HSE06@PBE gives the (10-11) surface of SrCd2As2 in P-3m1 (10.2 Å film) a CBM depth below vacuum of 2.9 eV.
PBE+D3 gives a (001) slab of Zn2Mg5O7 in C2/m (13.2 Å thick layer) a CBM depth below vacuum of 2.4 eV.
vdW-DF2 gives an ultrathin sheet of SiP2 in Pbam (3 monolayers) a CBM depth below vacuum of 4.1 eV.
PBE+D3(BJ) predicts that a sheet of SnO in Pmn21 (2 layers) has a CBM depth below vacuum of 3.1 eV. When SnO (P4/nmm) is measured, the electron affinity is 3.8 eV (printed film about 4 nm thick, UPS).
PBE predicts that a (110)-oriented slab of SnSeS (approx. thickness: 8 Å, orientation: {100} (parent cubic basis)) has a CBM depth below vacuum of 5.2 eV.
PBE predicts that a neutral Te vacancy (next to 2 Bi and 1 In) in a sheet of Bi2InSbTe6 (20-atom cell) (remark: doubtful) has a CBM depth below vacuum of 4.6 eV.
LDA predicts that a (010) slab of SnS in Pnma (6.0 Å thick layer) has a CBM depth below vacuum of 4.4 eV. Experiment gives SnS (Pnma) an electron affinity of 3.65 eV (single crystal, 300 K, XPS and IPES).
PBE+D4 predicts that a (11-20) slab of Cd2SSe in R-3m (7.9 Å thick layer) has a CBM depth below vacuum of 4.9 eV.
PBE gives a (010) slab of SnSiO4 in Cmmm (12.9 Å thick layer) a CBM depth below vacuum of 5.7 eV.
PBE0@PBE predicts that a (100) slab of monoclinic AlGaO3 (11.8 Å thick layer) has a CBM depth below vacuum of 3.1 eV.
HSEsol predicts that a (11-20) slab of SnSi3 in R3m (12.2 Å thick hydrogen-passivated film) has a CBM depth below vacuum of 3.5 eV.
LDA predicts that the (110) surface of anatase-type ZrO2 in I41/amd (5.7 Å film) has a CBM depth below vacuum of 3.1 eV. Experimentally, ZrO2 (phase not stated) has an electron affinity of 2.4 eV.
PBE predicts that a (10-11) slab of akimotoite (MgSiO3) in R-3 (11.7 Å thick layer) has a CBM depth below vacuum of 2.0 eV.
PBE predicts that the (110) surface of CuInTe2 in I-42d (6.5 Å film) has a CBM depth below vacuum of 4.5 eV.
HSE06@PBE predicts that a (001) slab of ZrS2 in P2_1/c (9.3 Å thick layer) has a CBM depth below vacuum of 3.8 eV.
PBE gives a (010) slab of CdP2 in Pna2_1 (8.2 Å thick layer) a CBM depth below vacuum of 4.1 eV.
PBEsol gives an ultrathin sheet of HfSe2 a CBM depth below vacuum of 5.0 eV.
PBEsol predicts that a (10-10) slab of wurtzite GaP in P6_3mc (13.3 Å thick layer) has a CBM depth below vacuum of 4.0 eV. In the lab, GaP (F-43m) shows an electron affinity of 4 eV (300 K).
HSE06@PBE gives the (10-10) surface of wurtzite CdS in P63mc (3.6 Å film) a CBM depth below vacuum of 3.6 eV. As measured, CdS (P63mc) has an electron affinity of 4.6 eV.
r2SCAN predicts that an ultrathin sheet of 3R-MoSe2 (4 monolayers) (remark: doubtful) has a CBM depth below vacuum of 4.0 eV.
PBE gives a (11-20) slab of Al2PAs in P3m1 (4.0 Å thick layer) a CBM depth below vacuum of 3.7 eV.
PBE+D3(BJ) predicts that an ultrathin sheet of Sb2Te3 in Pnma (thickness 1 layer) has a CBM depth below vacuum of 4.0 eV.
PBE+D3 predicts that a sheet of Li2TeO3 in C2/c (1 layer) has a CBM depth below vacuum of 1.5 eV.
WC gives a (11-20) slab of In2NP in P3m1 (3.9 Å thick layer) a CBM depth below vacuum of 3.7 eV.